r2SCAN run on rhombohedral Ag7InF12 in R-3 finished: formation energy from the elements = -1.5 eV/atom